Simulation summary

| Formula | Space group | Theory | Modulus of rigidity (G) [GPa] | Modulus of elasticity in tension [GPa] | Poisson's ratio (μ) | Density ρ [g/cm³] | K [GPa] | A^U |
|---|---|---|---|---|---|---|---|---|
| tetragonal Y4ZrAs5 | I4/m, No. 87 | r2SCAN | 62.0 | 151 | 0.22 | 5.78 | 90.1 | 0.55 |
| tetragonal Y2IrInC | P4/mmm, No. 123 | r2SCAN | 49.9 | 130 | 0.31 | 8.25 | 102 | 2.2 |
| triclinic V12O29 | P-1, No. 2 | r2SCAN+U | 42.4 | 108 | 0.27 | 3.57 | 66.7 | 1.2 |
| orthorhombic Cs2CeO3 | Cmc21, No. 36 | r2SCAN | 13.9 | 37.0 | 0.33 | 5.22 | 36.8 | 1.7 |
| orthorhombic CaAl4S7 | Pmn21, No. 31 | r2SCAN | 17.9 | 42.2 | 0.18 | 2.15 | 21.8 | 0.36 |
| AgCrSnSe3 | Cmcm | r2SCAN | 20.5 | 53.5 | 0.30 | 6.03 | 37.8 | 2.0 |
| hexagonal ordered In0.25Ga0.75Se | P63mc, No. 186 | r2SCAN+rVV10 | 18.4 | 46.1 | 0.25 | 5.17 | 26.3 | 2.6 |
| rhombohedral K2Pb(OH)6 | R-3, No. 148 | r2SCAN | 15.6 | 41.0 | 0.32 | 3.94 | 37.2 | 1.4 |
| cubic Zn4B6O12Se | I-43m, No. 217 | r2SCAN | 89.2 | 231 | 0.30 | 4.39 | 191 | 0.07 |
| La8Co2N | C2/m | r2SCAN | 11.5 | 29.9 | 0.30 | 6.35 | 22.9 | 1.8 |
| monoclinic Ni4ZnSb | C2/m, No. 12 | r2SCAN | 50.9 | 139 | 0.37 | 9.44 | 175 | 1.6 |
| orthorhombic ZrIrAl | Pnma, No. 62 | r2SCAN | 40.1 | 112 | 0.39 | 9.91 | 170 | 3.7 |
| hexagonal Sc3ZnC2 | P63/mmc, No. 194 | r2SCAN | 16.9 | 47.4 | 0.40 | 3.91 | 72.5 | 59 |
| hexagonal CsCoCl3 | P63/mmc, No. 194 | r2SCAN+U+rVV10 | 12.0 | 30.5 | 0.27 | 3.75 | 21.9 | 0.94 |
| Zn4InGaO7 | P63/mmc | r2SCAN | 53.0 | 144 | 0.35 | 6.06 | 164 | 0.15 |
| tetragonal ScTiN2 | P4/mmm, No. 123 | r2SCAN | 193 | 461 | 0.19 | 4.85 | 251 | 0.00 |